Relaxed structures from a DFT study of WCl5 adsorbed on bare θ-TaN(0001), ending in Ta

They can include metastable forms and reference structures, such as a clean host or a free molecule. Learned potentials proposed many of the starting structures, and made any amorphous part.

A slab (Cl5N36Ta48W, net moment 3.9 μB), relaxed in r2SCAN+rVV10 with the first 36 atoms held:
90
Lattice="10.1499 0 0 -5.0749 8.79 0 0 0 30" pbc="T T F"
Ta 0 0 5
Ta 5.075 0 5
Ta 2.537 1.465 5
Ta 7.612 1.465 5
Ta 0 2.93 5
Ta 5.075 2.93 5
Ta -2.537 4.395 5
Ta 2.537 4.395 5
Ta 0 5.86 5
Ta 5.075 5.86 5
Ta -2.537 7.325 5
Ta 2.537 7.325 5
N 3.383 0 6.44
N 8.458 0 6.44
N 0.846 1.465 6.44
N 5.921 1.465 6.44
N -1.692 2.93 6.44
N 3.383 2.93 6.44
N 0.846 4.395 6.44
N 5.921 4.395 6.44
N -1.692 5.86 6.44
N 3.383 5.86 6.44
N -4.229 7.325 6.44
N 0.846 7.325 6.44
Ta 0 0 7.88
Ta 5.075 0 7.88
Ta 2.537 1.465 7.88
Ta 7.612 1.465 7.88
Ta 0 2.93 7.88
Ta 5.075 2.93 7.88
Ta -2.537 4.395 7.88
Ta 2.537 4.395 7.88
Ta 0 5.86 7.88
Ta 5.075 5.86 7.88
Ta -2.537 7.325 7.88
Ta 2.537 7.325 7.88
N 3.383 0.004 9.325
N 8.459 0.003 9.332
N 0.843 1.463 9.332
N 5.922 1.462 9.325
N -1.688 2.923 9.329
N 3.383 2.93 9.327
N 0.844 4.39 9.323
N 5.919 4.394 9.318
N -1.691 5.856 9.319
N 3.384 5.861 9.319
N 0.845 7.326 9.322
N 5.916 7.329 9.325
Ta -2.539 7.322 10.75
Ta 5.071 0.001 10.77
Ta 10.144 0.002 10.788
Ta 2.541 1.471 10.774
Ta 7.613 1.462 10.784
Ta 0.003 2.92 10.781
Ta 5.076 2.932 10.763
Ta 2.54 4.395 10.763
Ta 7.613 4.386 10.755
Ta 0.002 5.856 10.756
Ta 5.074 5.864 10.761
Ta 2.534 7.327 10.764
N -1.674 5.823 12.149
N 3.386 0.005 12.193
N 0.849 1.459 12.225
N 5.909 1.458 12.201
N 8.458 2.925 12.219
N 3.406 2.962 12.191
N 0.841 4.405 12.189
N 5.92 4.399 12.176
N 3.385 5.865 12.177
N -4.219 7.32 12.194
N 0.838 7.318 12.177
N 3.355 8.787 12.217
Ta 5.109 2.927 13.629
Ta 7.574 4.414 13.616
Ta 2.51 4.479 13.639
Ta 5.094 5.837 13.634
Ta -0.003 5.879 13.629
Ta -2.519 7.245 13.575
Ta 2.529 7.268 13.633
Ta 7.545 1.442 13.692
Ta 2.517 1.498 13.672
Ta 0.014 2.977 13.666
Ta -5.03 8.777 13.711
Ta -0.024 8.781 13.658
Cl 3.446 3.047 15.465
Cl -1.709 3.052 15.492
Cl 3.299 8.671 15.479
Cl -0.931 7.391 15.645
W -3.181 8.749 15.641
Cl 0.856 0.835 17.489

A slab (Cl5N36Ta48W, net moment 3.9 μB), relaxed in r2SCAN+rVV10 with the first 36 atoms held:
90
Lattice="10.1499 0 0 -5.0749 8.79 0 0 0 30" pbc="T T F"
Ta 0 0 5
Ta 5.075 0 5
Ta 2.537 1.465 5
Ta 7.612 1.465 5
Ta 0 2.93 5
Ta 5.075 2.93 5
Ta -2.537 4.395 5
Ta 2.537 4.395 5
Ta 0 5.86 5
Ta 5.075 5.86 5
Ta -2.537 7.325 5
Ta 2.537 7.325 5
N 3.383 0 6.44
N 8.458 0 6.44
N 0.846 1.465 6.44
N 5.921 1.465 6.44
N -1.692 2.93 6.44
N 3.383 2.93 6.44
N 0.846 4.395 6.44
N 5.921 4.395 6.44
N -1.692 5.86 6.44
N 3.383 5.86 6.44
N -4.229 7.325 6.44
N 0.846 7.325 6.44
Ta 0 0 7.88
Ta 5.075 0 7.88
Ta 2.537 1.465 7.88
Ta 7.612 1.465 7.88
Ta 0 2.93 7.88
Ta 5.075 2.93 7.88
Ta -2.537 4.395 7.88
Ta 2.537 4.395 7.88
Ta 0 5.86 7.88
Ta 5.075 5.86 7.88
Ta -2.537 7.325 7.88
Ta 2.537 7.325 7.88
N 0.844 1.462 9.321
N 5.919 1.465 9.323
N -1.695 2.935 9.327
N 3.379 2.929 9.32
N 0.843 4.396 9.319
N 5.922 4.4 9.33
N -1.695 5.86 9.332
N 3.39 5.861 9.329
N 0.845 7.325 9.321
N 5.922 7.318 9.333
N -1.693 8.785 9.325
N 3.386 8.786 9.32
Ta 5.075 0 10.766
Ta 2.531 1.457 10.757
Ta 7.613 1.462 10.755
Ta -0.009 2.932 10.76
Ta 5.068 2.932 10.753
Ta -2.536 4.401 10.786
Ta 2.536 4.397 10.757
Ta 0 5.862 10.764
Ta 5.079 5.857 10.795
Ta -2.536 7.321 10.784
Ta 2.544 7.321 10.764
Ta 5.078 8.782 10.768
N 3.388 0.002 12.197
N 0.849 1.47 12.184
N 5.917 1.461 12.178
N 3.337 2.92 12.15
N 8.453 2.929 12.191
N 0.842 4.393 12.173
N 5.913 4.382 12.217
N -1.673 5.877 12.219
N 3.38 5.86 12.226
N -4.225 7.321 12.237
N 0.847 7.336 12.181
N 3.403 8.758 12.159
Ta 0.001 0.047 13.642
Ta 7.67 1.428 13.621
Ta 2.561 1.499 13.63
Ta 0.043 2.915 13.635
Ta 5.028 2.928 13.576
Ta 2.466 4.365 13.625
Ta 0.035 5.869 13.623
Ta 2.491 7.376 13.632
Ta 5.092 0.02 13.665
Ta 7.582 4.319 13.707
Ta 5.057 5.828 13.729
Ta -2.51 7.36 13.685
Cl -1.546 5.85 15.474
Cl 3.222 5.823 15.479
Cl -4.244 7.457 15.51
Cl 4.396 1.527 15.671
W 6.705 2.657 15.652
Cl 8.123 3.08 17.391

A slab (Cl5N36Ta48W), relaxed in rev-vdW-DF2 with the first 36 atoms held:
90
Lattice="10.1844 0 0 -5.0922 8.8199 0 0 0 30.102" pbc="T T F"
Ta 0 0 5.017
Ta 5.092 0 5.017
Ta 2.546 1.47 5.017
Ta 7.638 1.47 5.017
Ta 0 2.94 5.017
Ta 5.092 2.94 5.017
Ta -2.546 4.41 5.017
Ta 2.546 4.41 5.017
Ta 0 5.88 5.017
Ta 5.092 5.88 5.017
Ta -2.546 7.35 5.017
Ta 2.546 7.35 5.017
N 3.394 0 6.462
N 8.487 0 6.462
N 0.849 1.47 6.462
N 5.941 1.47 6.462
N -1.698 2.94 6.462
N 3.395 2.94 6.462
N 0.849 4.41 6.462
N 5.941 4.41 6.462
N -1.698 5.88 6.462
N 3.394 5.88 6.462
N -4.243 7.35 6.462
N 0.849 7.35 6.462
Ta 0 0 7.907
Ta 5.092 0 7.907
Ta 2.546 1.47 7.907
Ta 7.638 1.47 7.907
Ta 0 2.94 7.907
Ta 5.092 2.94 7.907
Ta -2.546 4.41 7.907
Ta 2.546 4.41 7.907
Ta 0 5.88 7.907
Ta 5.092 5.88 7.907
Ta -2.546 7.35 7.907
Ta 2.546 7.35 7.907
N 3.39 5.883 9.35
N 3.397 0 9.352
N 8.486 0.001 9.358
N 0.848 1.473 9.357
N 5.942 1.471 9.355
N -1.696 2.937 9.359
N 3.394 2.939 9.351
N 0.846 4.405 9.353
N 5.941 4.41 9.351
N -1.699 5.878 9.351
N 0.85 7.349 9.351
N -4.242 7.35 9.351
Ta 0.005 0.001 10.804
Ta 2.547 1.472 10.805
Ta 7.636 1.47 10.816
Ta -0.001 2.937 10.818
Ta 5.089 2.943 10.802
Ta 2.54 4.411 10.799
Ta 7.638 4.405 10.805
Ta 0.003 5.874 10.798
Ta 5.091 5.881 10.796
Ta -2.543 7.348 10.801
Ta 2.545 7.353 10.808
Ta 0.003 8.819 10.803
N 0.861 1.484 12.235
N 5.91 1.482 12.216
N 3.391 2.947 12.217
N 8.486 2.933 12.248
N 0.84 4.397 12.232
N 5.926 4.422 12.22
N -1.696 5.873 12.215
N 3.382 5.885 12.219
N -4.226 7.32 12.202
N 0.849 7.336 12.217
N -1.678 8.812 12.226
N 8.494 0.008 12.254
Ta 2.62 1.466 13.685
Ta 7.619 1.502 13.717
Ta 5.06 2.965 13.697
Ta 2.537 4.416 13.67
Ta 7.608 4.452 13.681
Ta -0.023 5.85 13.66
Ta 5.054 5.904 13.67
Ta -2.52 7.335 13.692
Ta 2.538 7.327 13.715
Ta -5.046 8.817 13.68
Ta 0.033 8.801 13.69
Ta 0.002 2.93 13.79
Cl 1.831 0.052 15.622
Cl 6.71 3.092 15.612
Cl 1.636 8.633 15.75
W 9.065 0.631 15.882
Cl -0.142 2.71 16.353
Cl 4.175 7.64 17.334

A slab (Cl5N36Ta48W, net moment 0.2 μB), relaxed in vdW-DF2 with the first 36 atoms held:
90
Lattice="10.427 0 0 -5.2135 9.03 0 0 0 30.819" pbc="T T F"
Ta 0 0 5.137
Ta 5.214 0 5.137
Ta 2.606 1.505 5.137
Ta 7.82 1.505 5.137
Ta 0 3.01 5.137
Ta 5.214 3.01 5.137
Ta -2.606 4.515 5.137
Ta 2.606 4.515 5.137
Ta 0 6.02 5.137
Ta 5.213 6.02 5.137
Ta -2.606 7.525 5.137
Ta 2.606 7.525 5.137
N 3.475 0 6.616
N 8.689 0 6.616
N 0.869 1.505 6.616
N 6.083 1.505 6.616
N -1.738 3.01 6.616
N 3.475 3.01 6.616
N 0.869 4.515 6.616
N 6.083 4.515 6.616
N -1.738 6.02 6.616
N 3.475 6.02 6.616
N -4.345 7.525 6.616
N 0.869 7.525 6.616
Ta 0 0 8.095
Ta 5.214 0 8.095
Ta 2.606 1.505 8.095
Ta 7.82 1.505 8.095
Ta 0 3.01 8.095
Ta 5.214 3.01 8.095
Ta -2.606 4.515 8.095
Ta 2.606 4.515 8.095
Ta 0 6.02 8.095
Ta 5.213 6.02 8.095
Ta -2.606 7.525 8.095
Ta 2.606 7.525 8.095
N 3.478 0 9.575
N 8.691 0 9.581
N 0.866 1.504 9.582
N 6.081 1.504 9.577
N -1.736 3.008 9.582
N 3.477 3.009 9.575
N 0.868 4.51 9.575
N 6.084 4.515 9.575
N -1.741 6.016 9.573
N 3.471 6.022 9.573
N -4.345 7.528 9.575
N 0.87 7.524 9.576
Ta -0.001 0.003 11.078
Ta 2.603 1.505 11.062
Ta 7.817 1.504 11.063
Ta -0.001 3.006 11.079
Ta 5.217 3.012 11.062
Ta -2.605 4.511 11.066
Ta 2.603 4.511 11.055
Ta -0.001 6.011 11.052
Ta 5.212 6.028 11.051
Ta -2.609 7.529 11.055
Ta 2.607 7.528 11.067
Ta 0.005 9.027 11.063
N 8.695 0.016 12.545
N 0.87 1.506 12.532
N 6.043 1.505 12.495
N 3.493 3.008 12.503
N 8.698 2.993 12.544
N 0.876 4.517 12.502
N 6.077 4.534 12.5
N -1.75 6.018 12.495
N 3.464 6.019 12.495
N -4.335 7.518 12.5
N 0.866 7.504 12.501
N -1.72 9.028 12.502
Ta 2.703 1.5 13.994
Ta 7.827 1.512 13.996
Ta 5.192 3.035 14.04
Ta 2.625 4.542 13.996
Ta 7.765 4.572 14.045
Ta -0.02 5.99 13.982
Ta 5.198 6.04 13.979
Ta -2.589 7.498 14
Ta 2.552 7.467 14.05
Ta -0.025 8.998 14.043
Ta 0.046 0.033 14.109
Ta 0.048 2.978 14.122
Cl 7.018 3.224 16.142
Cl 1.805 8.75 16.174
W 9.139 1.451 16.328
Cl 0.237 3.308 16.704
Cl -4.921 8.671 16.697
Cl 8.455 1.452 18.671

A slab (Cl5N36Ta48W), relaxed in rev-vdW-DF2 with the first 36 atoms held:
90
Lattice="10.1844 0 0 -5.0922 8.8199 0 0 0 30.102" pbc="T T F"
Ta 0 0 5.017
Ta 5.092 0 5.017
Ta 2.546 1.47 5.017
Ta 7.638 1.47 5.017
Ta 0 2.94 5.017
Ta 5.092 2.94 5.017
Ta -2.546 4.41 5.017
Ta 2.546 4.41 5.017
Ta 0 5.88 5.017
Ta 5.092 5.88 5.017
Ta -2.546 7.35 5.017
Ta 2.546 7.35 5.017
N 3.394 0 6.462
N 8.487 0 6.462
N 0.849 1.47 6.462
N 5.941 1.47 6.462
N -1.698 2.94 6.462
N 3.395 2.94 6.462
N 0.849 4.41 6.462
N 5.941 4.41 6.462
N -1.698 5.88 6.462
N 3.394 5.88 6.462
N -4.243 7.35 6.462
N 0.849 7.35 6.462
Ta 0 0 7.907
Ta 5.092 0 7.907
Ta 2.546 1.47 7.907
Ta 7.638 1.47 7.907
Ta 0 2.94 7.907
Ta 5.092 2.94 7.907
Ta -2.546 4.41 7.907
Ta 2.546 4.41 7.907
Ta 0 5.88 7.907
Ta 5.092 5.88 7.907
Ta -2.546 7.35 7.907
Ta 2.546 7.35 7.907
N 0.848 1.467 9.354
N 5.94 1.47 9.355
N -1.7 2.945 9.359
N 3.391 2.94 9.352
N 0.846 4.411 9.351
N 5.943 4.415 9.362
N -1.7 5.88 9.363
N 3.402 5.881 9.361
N 5.942 7.344 9.364
N 0.848 7.351 9.353
N -1.699 8.815 9.357
N 3.398 8.816 9.352
Ta 5.093 0.001 10.802
Ta 2.54 1.462 10.794
Ta 7.639 1.467 10.793
Ta -0.009 2.942 10.798
Ta 5.085 2.943 10.79
Ta -2.545 4.417 10.822
Ta 2.545 4.413 10.794
Ta 0 5.882 10.799
Ta 5.096 5.877 10.83
Ta -2.545 7.347 10.819
Ta 2.552 7.346 10.8
Ta -5.089 8.813 10.803
N 3.4 0.001 12.239
N 0.854 1.476 12.226
N 5.939 1.467 12.221
N 3.349 2.931 12.195
N 8.482 2.939 12.232
N 0.844 4.41 12.214
N 0.848 7.361 12.223
N 3.415 8.786 12.203
N 5.932 4.399 12.26
N -1.68 5.898 12.256
N 3.393 5.881 12.263
N -4.239 7.346 12.272
Ta 5.052 2.939 13.624
Ta 0.002 0.047 13.684
Ta 5.11 0.016 13.705
Ta 7.695 1.436 13.67
Ta 2.566 1.503 13.674
Ta 0.039 2.926 13.679
Ta 2.478 4.378 13.671
Ta 0.032 5.888 13.664
Ta -2.523 7.381 13.726
Ta 2.502 7.4 13.675
Ta 7.607 4.336 13.752
Ta 5.073 5.852 13.768
Cl 3.233 5.843 15.532
Cl -1.549 5.869 15.524
Cl -4.259 7.484 15.563
Cl 4.413 1.525 15.716
W 6.737 2.67 15.714
Cl 8.225 3.094 17.401

A slab (Cl5N36Ta48W), relaxed in vdW-DF2 with the first 36 atoms held:
90
Lattice="10.427 0 0 -5.2135 9.03 0 0 0 30.819" pbc="T T F"
Ta 0 0 5.137
Ta 5.214 0 5.137
Ta 2.606 1.505 5.137
Ta 7.82 1.505 5.137
Ta 0 3.01 5.137
Ta 5.214 3.01 5.137
Ta -2.606 4.515 5.137
Ta 2.606 4.515 5.137
Ta 0 6.02 5.137
Ta 5.213 6.02 5.137
Ta -2.606 7.525 5.137
Ta 2.606 7.525 5.137
N 3.475 0 6.616
N 8.689 0 6.616
N 0.869 1.505 6.616
N 6.083 1.505 6.616
N -1.738 3.01 6.616
N 3.475 3.01 6.616
N 0.869 4.515 6.616
N 6.083 4.515 6.616
N -1.738 6.02 6.616
N 3.475 6.02 6.616
N -4.345 7.525 6.616
N 0.869 7.525 6.616
Ta 0 0 8.095
Ta 5.214 0 8.095
Ta 2.606 1.505 8.095
Ta 7.82 1.505 8.095
Ta 0 3.01 8.095
Ta 5.214 3.01 8.095
Ta -2.606 4.515 8.095
Ta 2.606 4.515 8.095
Ta 0 6.02 8.095
Ta 5.213 6.02 8.095
Ta -2.606 7.525 8.095
Ta 2.606 7.525 8.095
N 0.867 1.502 9.575
N 6.08 1.507 9.581
N 3.473 3.009 9.577
N 8.685 3.015 9.582
N 0.867 4.516 9.572
N 6.082 4.517 9.588
N -1.74 6.021 9.584
N 3.485 6.02 9.586
N 0.87 7.527 9.575
N 6.082 7.517 9.588
N -1.739 9.026 9.58
N 3.478 9.026 9.574
Ta 5.214 0.004 11.062
Ta 2.595 1.497 11.052
Ta 7.818 1.504 11.052
Ta -0.014 3.014 11.054
Ta 5.205 3.01 11.061
Ta -2.605 4.523 11.077
Ta 2.608 4.517 11.052
Ta 0.004 6.026 11.052
Ta 5.22 6.013 11.095
Ta -2.605 7.524 11.074
Ta 2.618 7.521 11.056
Ta 5.214 9.021 11.059
N 3.475 0.002 12.523
N 0.86 1.51 12.502
N 6.076 1.505 12.52
N 3.417 2.994 12.487
N 8.678 3.011 12.526
N 0.87 4.519 12.496
N -1.706 6.056 12.521
N 0.877 7.538 12.506
N 3.496 8.999 12.483
N 6.073 4.492 12.572
N 3.48 6.016 12.558
N -4.336 7.523 12.565
Ta 5.233 0.001 14.035
Ta -0.01 0.057 14.01
Ta 2.6 1.549 14.01
Ta 7.871 1.461 14.006
Ta 0.045 2.998 14.002
Ta 5.165 3.006 13.997
Ta 2.522 4.482 13.999
Ta 0.046 6.036 13.991
Ta -2.584 7.562 14.049
Ta 2.558 7.584 14.002
Ta 7.83 4.479 14.069
Ta 5.203 5.969 14.115
Cl 3.297 5.986 15.931
Cl -1.547 6.063 15.935
W 7.013 2.9 16.024
Cl -4.361 7.688 15.96
Cl 4.179 1.397 16.075
Cl 8.097 2.932 18.123
